Computed values

| crystal | space group | case | functional | remark | result |
|---|---|---|---|---|---|
| monoclinic ZrO2 | - | Ge–Ca complex (GeZr–CaZr), charge -2, atom: O with 1 Ge at 1.82 Å, 1 Zr at 2.10 Å and 1 Ca at 2.34 Å, 1.8 Å from the defect | PBEsol ΔSCF on r2SCAN geometries | such values missed their lab check | O 1s core-level shift relative to the same site in the perfect crystal -0.54 eV; O 1s XPS chemical shift vs. the mean of all oxygen sites in the defect-free crystal -0.76 eV |
| wurtzite GaN | P63mc | Li on Ga's site next to Zn on Ga's site, charge -1, spin 1, about Cs symmetry, nucleus: Ga with 4 N at 1.90 to 1.95 Å, 1.95 Å from the atom with the most spin, mean of 2 alike | HSE06 | the isotropic part lacks core polarization | gallium-69 contact hyperfine constant -50.3 MHz; Ga-69 dipolar hyperfine constant A_dip (A∥ = A_iso + 2A_dip) 0.56 MHz |
| Si(100)-(2×1), with one H on each dimer atom | - | C atom (in C5H7CuO2; bonded to H and 2 C) of the adsorbed product of the step Si-H* + Cu(acac)2 → Si-Cu(acac)* + Hacac, coverage 0.85 per nm² | r2SCAN+rVV10 | the product may have lower forms | d_C-H 1.08 Å; C–C bond length 1.40 Å; height relative to the topmost heavy atom of the surface before adsorption 3.7 Å |
| Cu(111) with 9.1 nm⁻² of Cl added to the clean surface | - | one impact of a neutral 15 eV Ar atom, incident normal to the surface, aimed at a point 0.1 Å from the highest Cu atom, on a line 1.83 Å from Cl 1.6 Å above the top and 1.97 Å from Cl 1.6 Å above the top, slab at 0 K, at the time of maximum force acting on the projectile | r2SCAN molecular dynamics | one trajectory, not a mean | force acting on the projectile 10.7 eV/Å; projectile kinetic energy 6.44 eV |
| step Si2H6* + I* → SiH3SiH2* + HI* on Si-terminated Mo3Si(110) at a pre-existing I coverage of 5.9 per nm² | - | surface cell area 1.35 nm² | RPBE//rev-vdW-DF2 | the barrier may be too high, as the path starts above the reactants' lowest state; the layer rearranges into a higher form than its reference, and a lower one may exist | reverse barrier height, E_b,rev, from products at infinite separation on the surface 1.80 eV |
| reaction SiH2I2* → SiH2I* + I* on Si-terminated CoSi2(111) precovered with 2.7 Me-amd per nm² | - | 1.49 nm² cell, Me-amd: N,N'-dimethylacetamidinate | RPBE//rev-vdW-DF2 | the layer has a lower arrangement that the search missed; the barrier may be too low, as DFT didn't follow the whole path | saddle-point energy with respect to the gaseous reactant 1.37 eV |
| the first transition state in the aqueous cleavage of the Si-N bond of Si(NHSiH3)3-NH2 (a cluster model of silicon nitride) by NH3 | - | 3 further explicit waters, etchant at 1 mol/L, associative path; at this point: Si-O forms and H transfer | ωB97M-V/SMD//B3LYP-D4 | - | Si–N(leaving group) Wiberg bond index 0.72; charge of the central Si in Knizia's intrinsic atomic orbital scheme 1.69 e; IAO partial charge of the leaving nitrogen atom -0.99 e; Wiberg bond order of the Si–O bond being formed 0.30 |
| surface reaction HCHO* → CH2* + O* over Rh(111) in the presence of 1.9 adsorbed acac groups per nm² | - | 1.57 nm² cell, acac: acetylacetonate | rev-vdW-DF2 | this method missed its lab check on clean surfaces' barriers | activation energy from the adsorbed reactant 1.11 eV; reverse barrier height, E_b,rev, from products at infinite separation on the surface 1.28 eV |